Calculated properties

rev-vdW-DF2 run on the reaction SiBr3Cl* → SiBr2Cl* + Br* on Si-terminated ZrSi2(021) (axes c < a < b) finished: Si-Br distance in the transition state (breaking bond) = 2.44 Å, magnitude of the transition state's imaginary frequency (rigid slab) = 42 cm-1, net Bader charge on the adsorbate in the transition state = -0.38 e, zero-point correction to the forward barrier = -0.03 eV
transition-state theory on CCSD(T)//PBE0-D3(BJ) run on gas-phase reaction ZnH(NiPr2) → Zn + HNiPr2 (remark: not checked against measurements) finished: log10 of the high-pressure rate constant in s⁻¹ (200 °C) = -14.1, log10 of the high-pressure rate constant in s⁻¹ (300 °C) = -9.3, log10 of the high-pressure rate constant in s⁻¹ (400 °C) = -5.9
PBEsol on HSE06 geometries run on diamond cubic Si in Fd-3m, Al on Si's site next to B on Si's site, charge -1, spin 1/2, about C3v symmetry, nucleus: Si with 4 Si at 2.36 to 2.37 Å, 6.44 Å from the atom with the most spin, mean of 3 alike (remark: probably depends on the cell's size; the isotropic part lacks core polarization) finished: isotropic ²⁹Si hyperfine coupling a = -1.95 MHz, axial ²⁹Si hyperfine coupling b (A∥ = a + 2b) = -1.71 MHz
GGA-PBEsol run on Ni substituting for Al at the Σ5 (210)[001] symmetric tilt grain boundary in CsCl-type NiAl, 1.36 solute atoms per nm² (remark: not checked against measurements) finished: segregation energy from the same sort of site in bulk NiAl (negative if bound) (most stable site) = -0.27 eV
DD-PBE0 on r2SCAN geometries run on an extra Mg atom in amorphous Si2N2O, Fermi level at mid-gap (remark: not checked against measurements; a learned potential made the glass; no lower charge was tried; the guest binds to a flaw of the glass in some cells) finished: most stable charge state = 0.00 e
HSE06 hybrid DFT run on H_O in a stack of (010)-oriented m-ZrO₂ between (001)-oriented TiN electrodes with an O excess of 5.5 nm⁻², 2.0 Å from the electrode's outer plane at interface 1, at a site bonded to 1 Ti + 2 Zr, 9.2×10¹³ per cm² (remark: one site in one model; the defect moves or rebonds away from this site; includes another atom's leaving its site) finished: number of Bader electrons that the electrode gains from the defect = 1.58, Bader charge of the H atom = 0.64 e
r2SCAN on r2SCAN+rVV10 geometries run on P dopant on the N sublattice at the (213̄0)-plane 180° domain wall in wurtzite AlN, an IDB* with a kink every 2½ cells, whose step moves those kinks, charge 0, one defect per 82 Å² of wall (remark: not checked against measurements; a deeper place may be missing) finished: binding energy to the wall (positive if they attract) = 0.057 eV
r2SCAN meta-GGA run on InGaZnO₄ (amorphous, low density, 5.24 g/cm³), O atom (bonded to 1 In, 1 Ga and 1 Zn; 3.53 Å from the defect) at interstitial H (charge -1; as H on metal; nearest metals Zn at 1.6 Å, Zn at 1.7 Å, In at 3.3 Å, Zn at 3.4 Å and Zn at 3.4 Å) (remark: such values missed their lab check; a learned potential made the glass; usually not the lowest form at this charge) finished: quadrupole coupling C_Q of ¹⁷O = 5.28 MHz, field-gradient asymmetry η = 0.53
rev-vdW-DF2 run on the reaction SiCl2F* → SiClF* + Cl* on Ni/Si-terminated NiSi(010) (axes b < a < c) finished: Si-Cl distance in the transition state (breaking bond) = 2.72 Å, magnitude of the transition state's imaginary frequency (rigid slab) = 78 cm-1, net Bader charge on the adsorbate in the transition state = -0.66 e, zero-point correction to the forward barrier = -0.02 eV
DD-RSH-CAM run on rutile O₂Ti, Mo interstitial (Moᵢ) (remark: the guest may have taken a host atom's site; this charge state isn't settled) finished: distance from the Mo atom to its nearest neighbour, O (charge +5) = 1.78 Å
r2SCAN on r2SCAN+rVV10 geometries run on bare Ru(0001) surface, B atom (in BH2; bonded to 2 H, and to 3 Ru of the surface) of the adsorbed product of the step BH3 → BH2* + H*, coverage 0.99 per nm² (remark: the product may have lower forms) finished: Bader charge of B (ground state) = 0.76 e, Bader charge of B (with the core hole, counting its charge) = -0.49 e, adsorbate's gain of Bader electrons with the core hole (which overstates the charge transfer) = 1.33
rev-vdW-DF2//r2SCAN+rVV10 run on clean Si(001)-(2×1) with one subsurface As atom just below the reaction site, reaction SiH3CH3(g) → SiH2CH3* + H* (dissociative adsorption) at the two atoms of one dimer (bare Si and bare Si), 2.36 nm² cell (remark: not checked against measurements; its electronic state is in doubt) finished: adsorption energy before reaction (negative if bound) = -0.51 eV
r2SCAN ΔSCF on r2SCAN+rVV10 geometries run on bare Ir(111) surface, O atom (in O2; bonded to O, and to Ir of the surface) of reacted O3 (split into O2 (on Ir) and O (on Ir)), coverage 0.98 per nm² (remark: not checked against measurements; other products may be lower) finished: core-level O 1s binding-energy shift (relative to O bonded to O in gaseous O3, after adding the adsorbate-free surface's work function) = -5.76 eV, initial-state part of the O 1s shift (relative to O bonded to O in gaseous O3, after adding the adsorbate-free surface's work function) = -0.82 eV, final-state (screening) part of the O 1s shift (relative to O bonded to O in gaseous O3, after adding the adsorbate-free surface's work function) = -4.94 eV
GGA-PBEsol run on polar orthorhombic HfO₂ (space group 29) with cation-site Dy at 6.25% and compensating O vacancies on 1.56% of the O sublattice, stress-free, one quasi-random Hf30Dy2O63 cell, uniform polarization reversal with the polar and spacer layers swapping roles (remark: the same calculation in r2SCAN+rVV10 missed its lab check; another path to the same state is lower; real films switch at far lower fields) finished: intrinsic coercive field from the path's steepest slope (forward) = 16.4 MV/cm, intrinsic coercive field from the path's steepest slope (backward) = 14.0 MV/cm
PBEsol ΔSCF on r2SCAN+rVV10 geometries run on clean wurtzite ZnO(101̄0), Hf atom (in C6H18HfN3; bonded to 3 N, and to 2 O of the surface) of the adsorbed product of the step Hf(NMe2)4 → Hf(NMe2)3* + NMe2*, coverage 0.75 per nm² (remark: not checked against measurements; the product may have lower forms; less sure for a transition metal in a compound) finished: core-level Hf 4f7/2 binding-energy shift (relative to Hf bonded to 4 N in gaseous Hf(NMe2)4) = 1.00 eV
r2SCAN meta-GGA run on a-InGaZnO (In:Ga:Zn = 1:1:4), O atom (bonded to 1 In and 2 Ga; 2.36 Å from the defect) at interstitial H (charge -1; as a hydroxyl; nearest metals Zn at 2.4 Å, Zn at 2.4 Å, Ga at 3.1 Å, In at 3.4 Å and Ga at 3.4 Å) (remark: not checked against measurements; a learned potential made the glass; metals trap two of the electrons, and in HSE06 such forms are almost never as stable as charge +1; without the cell's charged background, about 0.2 eV higher per unit of positive charge; with the core hole its sign may differ) finished: initial-state O 1s binding-energy shift (relative to its element's mean in the defect-free film) = 0.09 eV, initial-state O 1s binding-energy shift (relative to the same atom without the defect) = 0.20 eV
r2SCAN+rVV10 run on monoclinic (P21/c) HfO2 with La on 6.25% of the cation sites and Ta on 6.25% of the cation sites, clamped to the polar phase's (001) plane at -2% biaxial strain, in its own lowest orientation, one quasi-random Hf28La2Ta2O64 cell (remark: not checked against measurements) finished: mean static permittivity (at fixed strain) = 18.5, static permittivity normal to the film (at fixed strain, with its long axis along the film's normal and its twofold axis in the film's plane) = 15.5, mean optical permittivity = 4.67, lowest principal static permittivity (at fixed strain) = 15.3, middle principal static permittivity (at fixed strain) = 19.0, highest principal static permittivity (at fixed strain) = 21.3
HSE06 on r2SCAN geometries run on a-InGaZnO (In:Ga:Zn = 2:1:3), In atom (neighbours O at 2.11, 2.23, 2.24, 2.25 and 2.62 Å; H at 1.73 Å; nearest metal Ga at 3.12 Å; 1.73 Å from the defect) at interstitial H (charge -1; as H on metal; nearest metals In at 1.7 Å, Ga at 2.6 Å, Zn at 2.7 Å, Ga at 2.8 Å and Zn at 3.1 Å) (remark: such values missed their lab check, which had only other elements; a learned potential made the glass; usually not the lowest form at this charge; includes a lasting rearrangement of the glass) finished: quadrupole coupling C_Q of ¹¹⁵In = -494 MHz, field-gradient asymmetry η = 0.38
PBEsol ΔSCF on r2SCAN+rVV10 geometries run on hydroxyl-covered (0001) face of alpha-Al₂O₃ bearing 15.3 bridged OH groups per square nanometre, surface O atom (bonded to 2 Al, and to Si of the adsorbate; accepting an H bond from O; level with the adsorbate-free surface's top heavy atom) beside the adsorbed product of the step O-H* + Si2Cl6 → O-Si(SiCl3)Cl2* + HCl (SiCl3 = trichlorosilyl), coverage 0.73 per nm² (remark: its lab check passed, but had no case like this; the product may have lower forms) finished: core-level O 1s binding energy (from the vacuum level of the adsorbate-free surface, calibrated to one measured line) = 534.60 eV, core-level O 1s binding-energy shift (relative to the substrate's own line) = 0.26 eV
RPA+rSE@PBEsol//r2SCAN+rVV10 run on NH₃ adsorbed at the a-Si₃N₄ surface with 4.3 nm⁻² F and 4.3 nm⁻² NH, coverage 0.86 per nm², intact (remark: not checked against measurements; one small patch, and a learned potential made the glass; the surface is metastable, as it has a lower form) finished: adsorption energy (negative if bound) = -0.79 eV
r2SCAN ΔSCF on HSE06 geometries run on Al₂O₃ on GaAs(001) with As termination, mean line of the regular Al atoms inside the amorphous Al2O3 in a stack (remark: one small model of the interface) finished: core-level Al 2p binding energy (from the valence band maximum of GaAs, calibrated to one measured line) = 75.87 eV
LC-ωPBE-D3(BJ)/SMD//B3LYP-D4 run on Ge–H bond cleavage by F⁻ in the germanium cluster model GeH(GeH₃)(OH)–H in aqueous solution, 3 further explicit waters, etchant at 1 mol/L, associative path (remark: this method missed its lab check; no saddle was found, so a constrained structure stands in for it) finished: Gibbs energy of the second transition state relative to the separated reactants (Ge-H breaks, 25 °C) = 156.3 kJ/mol
r2SCAN meta-GGA run on CrB-type ZrAl in Cmcm, r2SCAN structure, axes a < c < b finished: mean Fermi velocity = 5.34 ×10⁵ m/s
HSE06 hybrid DFT run on Sb on Sn's site in free-standing monolayer SnS (puckered) (remark: not checked against measurements) finished: formation energy when neutral (from solid Sb and α-Sn) = 1.42 eV
PBE0-D3(BJ) run on gas-phase reaction RhCp(CO)(SMe2) → RhCp(SMe2) + CO finished: Rh-C distance to the leaving ligand in the reactant = 1.810 Å, total Wiberg-Mayer bond order to the leaving ligand = 1.21, relaxed force constant of the bond that breaks = 377 N/m, Bader charge on the leaving ligand in the reactant = -0.25 e, electronic dissociation energy to unrelaxed fragments = 270 kJ/mol
r2SCAN ΔSCF on r2SCAN+rVV10 geometries run on hydroxyl-covered monoclinic HfO₂(1̄11) with OH densities of 2.3 nm⁻² (terminal) and 2.3 nm⁻² (bridging), N atom (in C8H25N4Sn; bonded to 2 C and Sn) of reacted Sn(NMe2)4 (turned into C8H25N4Sn (with H from the slab, on Hf and O)), coverage 0.76 per nm² (remark: its lab check passed, but had no case like this; other products may be lower) finished: core-level N 1s binding energy (from the vacuum level of the adsorbate-free surface, calibrated to one measured line) = 403.13 eV
r2SCAN+rVV10 run on antipolar orthorhombic (Pbca) Hf0.5Zr0.5O2 with Al on 6.25% of the cation sites and compensating vacancies on 1.56% of the O sites, clamped to the polar phase's (001) plane at +3% biaxial strain, in its own lowest orientation, one quasi-random Hf15Zr15Al2O63 cell (remark: not checked against measurements) finished: calculated band gap (counting any defect levels) = 4.10 eV
a collision-limit estimate on CCSD(T)//PBE0-D3(BJ) run on the gas-phase reaction GeCl3(OSiH3) → GeCl3 + OSiH3 (remark: not checked against measurements) finished: log10 of an upper bound on the high-pressure rate constant in s⁻¹ (200 °C) = -29.9, log10 of an upper bound on the high-pressure rate constant in s⁻¹ (300 °C) = -21.5, log10 of an upper bound on the high-pressure rate constant in s⁻¹ (400 °C) = -15.5
r2SCAN meta-GGA run on a-InGaZnO (In:Ga:Zn = 1:3:6), O atom (bonded to 1 In and 2 Zn; 3.89 Å from the defect) at an O vacancy holding one H (charge -1; as H on metal; the missing O was bonded to 1 Ga and 3 Zn; nearest metals Ga at 1.7 Å, Zn at 2.0 Å, Zn at 2.7 Å, Zn at 3.1 Å and Zn at 3.2 Å) (remark: such values missed their lab check; a learned potential made the glass; it may ionize in a larger cell; metals trap two of the electrons, and in HSE06 such forms are almost never as stable as charge +1) finished: quadrupole coupling C_Q of ¹⁷O = 4.63 MHz, field-gradient asymmetry η = 0.61
PBE0-D3(BJ)//ωB97X-D3(BJ) run on gas-phase ion-pair process e⁻ + Pt(PF₃)₄ → Pt(PF₃)₃⁺ + PF₃⁻ + e⁻ (remark: not checked against measurements) finished: thermochemical threshold energy at 0 K = 9.90 eV
ωB97M-V without VV10//ωB97X-D3(BJ) run on gaseous In(allyl)2, name: bis(allyl)indium finished: dipole moment = 0.60 D
a collision-limit estimate on ωB97M(2)//PBE0-D3(BJ) run on the gas-phase reaction SbF2 → SbF + F (remark: not checked against measurements) finished: log10 of an upper bound on the high-pressure rate constant in s⁻¹ (200 °C) = -32.7, log10 of an upper bound on the high-pressure rate constant in s⁻¹ (300 °C) = -24.2, log10 of an upper bound on the high-pressure rate constant in s⁻¹ (400 °C) = -18.3